PET-OMat-S (machine-learned potential) gives In<sub>4</sub>Al<sub>2</sub>P<sub>3</sub>As<sub>3</sub> (No. 8) a V/N of 25.9 Å³ per atom.
PET-OMat-S (machine-learned potential) predicts that a MoMnGaC(11-20) slab (No. 164) (7.4 Å slab) has an E<sub>surf</sub> of 2.03 J/m^2.
r2SCAN gives TaNbW4 (P-3m1) a lattice parameter along the a axis of 4.524 Å and a cell length c of 5.567 Å.
r2SCAN predicts that a V<sub>Cu</sub> (q = 0) center (site 2 of 3) in Pd<sub>3</sub>Cu<sub>5</sub> (No. 65) (calculated in a cell of 32 atoms) has an average outward relaxation of the first-neighbor shell around the defect of -0.021 Å and a maximum displacement of a host atom from its unrelaxed position of 0.106 Å.
r2SCAN gives a Bi<sub>Ge</sub> center (9-fold site) in Ta<sub>4</sub>Pt<sub>5</sub>Ge<sub>5</sub> (No. 1) (1 out of 10) a ΔE<sub>sub</sub> of 2.07 eV.
r2SCAN predicts that the (110) surface of TaRuAu (I4mm) (11.7 Å film) has an electron work function of 4.79 eV.
BEEF-vdW predicts that a Rb<sub>2</sub>CaZn<sub>2</sub>Se<sub>4</sub>(010) slab (No. 12) (4.1 Å slab) has a CBM depth below vacuum of 2.61 eV.
PBEsol predicts that Rh<sub>2</sub>Ni (No. 164) has a lowest zone-center optical phonon frequency (negative if imaginary) of 75.66 cm-1.
HSE06 predicts that FeCuSbAsO6 (R3) has a magnetic moment per atom of 0.30 μ_B/atom.
rVV10 predicts that a neutral Se-on-S antisite in TaPtSSe3 (P3m1) (24-atom cell, from the pure elements) has a formation energy of 0.47 eV.
PBEsol gives a Nb<sub>2</sub>ZnAl<sub>3</sub>(10-10) slab (No. 194) (8.9 Å slab) a DOS within ~0.2 eV of E<sub>F</sub> of 0.574 states/eV per atom.
r2SCAN gives a TaRuRhGa(100) slab (No. 119) (4.1 Å slab) an average nearest-neighbor distance of 2.582 Å, a z<sub>max</sub> − z<sub>min</sub> of the slab's atomic positions of 2.379 Å and a closest atom–atom distance of 2.539 Å.